Crystal	System	Theory	Remark	Result
amorphous In-Ga-Zn oxide (In:Ga:Zn = 2:3:1)	O atom (bonded to 2 In and 1 Ga; 3.92 Å from the defect) at interstitial H (charge -1; as H on metal; nearest metals In at 1.7 Å, In at 3.0 Å, Ga at 3.1 Å, Ga at 3.3 Å and Ga at 3.6 Å)	HSE06 on r²SCAN geometries	such values missed their lab check; a learned potential made the glass; usually not the lowest form at this charge	¹⁷O QCC (C_Q) 5.00 MHz
amorphous InGaZnO4	O atom (bonded to 1 In, 1 Ga and 1 Zn; 2.53 Å from the defect) at an O vacancy holding one H (charge -1; as H on metal; the missing O was bonded to 1 In, 1 Ga and 1 Zn; nearest metals Ga at 1.7 Å, Zn at 1.7 Å, In at 2.4 Å, Ga at 2.6 Å and In at 2.9 Å)	HSE06 on r²SCAN geometries	such values missed their lab check; a learned potential made the glass; it may ionize in a larger cell; metals trap two of the electrons, and in HSE06 such forms are almost never as stable as charge +1	¹⁷O QCC (C_Q) 4.91 MHz
In-Ga-O in the amorphous phase (In:Ga at. ratio 1:2)	O atom (bonded to 1 In and 2 Ga; 2.97 Å from the defect) at interstitial H (charge +1; as a hydroxyl; nearest metals Ga at 2.4 Å, Ga at 2.4 Å, Ga at 3.0 Å, Ga at 3.1 Å and In at 3.4 Å)	LAK on r²SCAN geometries	such values missed their lab check; a learned potential made the glass	¹⁷O QCC (C_Q) 4.24 MHz
Ga-Zn-O in the amorphous phase (Ga:Zn at. ratio 1:5)	O atom (bonded to 4 Zn at 1.90 to 1.98 Å), pristine, quenched model 4	r2SCAN	such values missed their lab check; a learned potential made the glass	¹⁷O QCC (C_Q) -1.72 MHz; electric field gradient asymmetry parameter 0.39
a-In–Ga–Zn–O with cation ratio In:Ga:Zn = 2:1:3	O atom (bonded to 2 In, 1 Ga and 1 Zn at 1.84 to 2.30 Å), pristine, quenched model 7	r2SCAN	such values missed their lab check; a learned potential made the glass	¹⁷O QCC (C_Q) 2.10 MHz; electric field gradient asymmetry parameter 0.88
In-Ga-O in the amorphous phase (In:Ga at. ratio 2:1)	O atom (of a hydroxyl; neighbours Ga at 2.18 Å (which has 6 O), In at 2.22 Å (5 O), In at 2.45 Å (6 O); H at 0.967 Å; 0.97 Å from the defect) at an O vacancy holding two H (charge +2; as one H on metal and a hydroxyl; the missing O was bonded to 2 In and 1 Ga; nearest metals Ga at 1.9 Å, In at 2.2 Å, In at 2.2 Å, In at 3.4 Å and In at 3.7 Å)	LAK on r²SCAN geometries	such values missed their lab check; a learned potential made the glass	¹⁷O QCC (C_Q) -6.89 MHz; electric field gradient asymmetry parameter 0.43
a-In–Ga–Zn–O with cation ratio In:Ga:Zn = 3:1:2	O atom (bonded to 2 In, 1 Ga and 1 Zn; to 3 In and 1 Ga without the defect; 2.16 Å from the defect) at an O vacancy with one H 3.6 Å away (charge -1; as H on metal; the missing O was bonded to 3 In and 1 Ga; the metals nearest to the vacant site are Zn at 1.5 Å, Ga at 1.6 Å, In at 2.5 Å, Zn at 2.8 Å and Zn at 3.5 Å)	LAK on r²SCAN geometries	such values missed their lab check; a learned potential made the glass; it may ionize in a larger cell; metals trap two of the electrons, and in HSE06 such forms are almost never as stable as charge +1	¹⁷O QCC (C_Q) 3.41 MHz
In-Ga-O in the amorphous phase (In:Ga at. ratio 1:1)	O atom (bonded to 3 In at 2.13 to 2.16 Å), pristine, quenched model 5	HSE06 on r²SCAN geometries	such values missed their lab check; a learned potential made the glass	¹⁷O QCC (C_Q) 2.71 MHz
Ga-Zn-O in the amorphous phase (Ga:Zn at. ratio 1:2)	O atom (bonded to 3 Ga at 1.84 to 2.08 Å), pristine, quenched model 5	r2SCAN	such values missed their lab check; a learned potential made the glass	¹⁷O QCC (C_Q) 4.82 MHz; electric field gradient asymmetry parameter 0.71
Ga-Zn-O in the amorphous phase (Ga:Zn at. ratio 2:1)	O atom (bonded to 2 Ga and 2 Zn; 2.74 Å from the defect) at an O vacancy holding one H (charge +1; as H on metal; the missing O was bonded to 2 Ga and 1 Zn; nearest metals Ga at 1.7 Å, Zn at 2.0 Å, Ga at 2.5 Å, Zn at 2.9 Å and Ga at 3.1 Å)	HSE06 on r²SCAN geometries	such values missed their lab check; a learned potential made the glass; includes a lasting rearrangement of the glass	¹⁷O QCC (C_Q) -4.23 MHz
amorphous In-Ga-Zn oxide (In:Ga:Zn = 2:1:1)	O atom (bonded to 1 Ga and 2 Zn; 3.10 Å from the defect) at an O vacancy with one H 2.3 Å away (charge -1; as H on metal; the missing O was bonded to 1 In, 1 Ga and 1 Zn; the metals nearest to the vacant site are Ga at 1.6 Å, In at 1.8 Å, Zn at 2.6 Å, Zn at 2.9 Å and Ga at 3.4 Å)	LAK on r²SCAN geometries	such values missed their lab check; a learned potential made the glass; metals trap two of the electrons, and in HSE06 such forms are almost never as stable as charge +1	¹⁷O QCC (C_Q) 4.00 MHz
a-In–Ga–Zn–O with cation ratio In:Ga:Zn = 10:1:1	O atom (bonded to 3 In at 2.07 to 2.15 Å), pristine, quenched model 7	HSE06 on r²SCAN geometries	such values missed their lab check; a learned potential made the glass	¹⁷O QCC (C_Q) 5.91 MHz